When a surface N atom (bonded to 3 Ta, and to Si of the adsorbate; 0.1 Å above the adsorbate-free surface's top heavy atom) beside the adsorbed product of the step N-H* + SiMe3(NMe2) → N-SiMe3* + HNMe2 on θ-TaN(0001), with a full layer of NH in the places of the next N (θ = 1.12 nm⁻²) is calculated with r²SCAN+rVV10 (remark: an idealized termination; the program warned about the relaxation's electronic state; the product may have lower forms), the bond distance R(N–Ta) is 2.14 angstrom and the d(N–Si_ads) is 1.73 angstrom.